DFT results

When Fe2PtPd (P4/mmm) is calculated with MACE-MPA-0 (machine-learned potential), the VRH shear modulus G is 78.47 GPa, the aggregate Young's modulus Y (VRH) is 205.6 GPa, the stiffness matrix element C11 is 336.0 GPa, the stiffness matrix element C12 is 87.83 GPa, the stiffness matrix element C13 is 143.3 GPa and the stiffness matrix element C33 is 215.8 GPa.

We ran PET-MAD-S 1.6 (machine-learned potential) on ZrVSi2 (Pmmm) (on the lattice of TiVSi2) and found that its VRH shear modulus G is 85.70 GPa, its aggregate Young's modulus Y (VRH) is 224.1 GPa, its Poisson's ratio (Hill) is 0.307, its longitudinal wave velocity of the polycrystalline aggregate is 7.130 km/s, its isotropic aggregate VS is 3.759 km/s and its ΘD (elastic) is 524.5 K.